Computed values

crystal & system & theory & remark & atoms-in-molecules (AIM) Bader charge of Hf [e] & Σq_Bader over the ligands [e] & outward displacement of the Hf atom [angstrom] & shortest hafnium–surface bond length [angstrom] & number of remaining Hf–surface bonds \\
\hline
fluorinated m-HfO$_2$($\bar{1}$11) with 18.3 F/nm² & top Hf atom (originally bonded to 6 F; already out on the surface, 6.3 Å from its lattice site) carrying 4 NH2 (the surface has 4 F fewer), rebuilt surface, 1.31 nm² simulation cell & r2SCAN+rVV10 & the surface has many rebuilt forms, and lower ones may exist; the surface is metastable, as it has a lower form & 2.62 & -2.24 & -0.63 & 2.23 & 1 \\